First-principles data

SrHfO3 (strontium hafnium oxide) (No. 62) by PET-OMat-S (machine-learned potential) → E − E(I4/mcm) -5.73 meV atom⁻¹
ilmenite-type magnesium metatitanate by DFT (PBE) → E − E(I4/mcm) -254.9 meV atom⁻¹
SrSnO3 (strontium tin oxide) (No. 74) by DFT (PBE) → E − E(I4/mcm) -6.65 meV atom⁻¹
SrRuO3 (Imma) by DFT (r2SCAN) (remark: doubtful: it includes the strain energy of another functional's geometry) → E − E(I4/mcm) -2.62 meV atom⁻¹
InS (indium(II) sulfide) (No. 186) by revPBE (remark: doubtful: it includes the strain energy of another functional's geometry) → E − E(I4/mcm) 141.9 meV atom⁻¹
CsPbBr3 (cesium lead tribromide) (No. 38) by DFT (PBE) (remark: doubtful: it includes the strain energy of another functional's geometry) → E − E(I4/mcm) 1.71 meV atom⁻¹
LaAlO3 (P63/mmc) by SevenNet-l3i5 (machine-learned potential) → E − E(I4/mcm) 216.4 meV atom⁻¹
InSe (indium(II) selenide) (No. 186) by revTPSS (remark: doubtful: it includes the strain energy of another functional's geometry) → E − E(I4/mcm) 195.0 meV atom⁻¹
YAH (yttrium monoaluminate) by DFT (PBE) (remark: doubtful) → E − E(I4/mcm) 24.91 meV atom⁻¹
TlAlF4 (thallium tetrafluoroaluminate) (No. 123) by DFT (PBEsol) → E − E(I4/mcm) 3.62 meV atom⁻¹
ScAlO3 (Pm-3m) by LAK (remark: doubtful: it includes the strain energy of another functional's geometry) → E − E(I4/mcm) 218.9 meV atom⁻¹